Computed values

Task: estimate the HSE06 hybrid DFT result for a defect pair of a Ti-for-Si substitution and a Cl-for-C substitution in 4H-CSi (in its lowest form at each charge) (remark: not checked against measurements).
Answer: charge-state transition level (3+/2+) referenced to the VBM 1.64 eV, pressure coefficient of the (+3/+2) transition level relative to the valence band maximum 6 meV/GPa and d[E_C − ε(+3/+2)]/dP -4 meV/GPa

Task: estimate the r2SCAN meta-GGA result for a defect pair of a vacancy on the O sublattice and a W-for-Hf substitution in hafnium zirconium oxide (HfZrO4) (Pc) (an ordered alloy, in its lowest form at each charge) (remark: the spin is unsure; its two charges lie on unlike sites or axes; not checked against measurements).
Answer: charge-state transition level (3+/2+) referenced to the VBM 2.35 eV, pressure coefficient of the (+3/+2) transition level relative to the valence band maximum -22 meV/GPa and d[E_C − ε(+3/+2)]/dP 35 meV/GPa

Q: What does r2SCAN meta-GGA give for a Te-for-O substitution in sapphire (Al2O3) (net spin 1 μB at charge +3 and 0 μB at charge +2, in a metastable form at charge +3) (remark: one charge is never the lowest (negative U); this method missed its lab check)?
A: The charge-state transition level (3+/2+) referenced to the VBM is 1.44 eV and the charge-state transition level (3+/2+) under the CBM is 5.71 eV.